First-principles data

gaseous IF4, name: iodine tetrafluoride | ωB97X-D3(BJ) | I Hirshfeld charge 0.86 e | Hirshfeld atomic charge of each F -0.22 e | Hirshfeld atomic spin population of iodine 0.53 | unpaired spin population on each fluorine from Hirshfeld analysis 0.12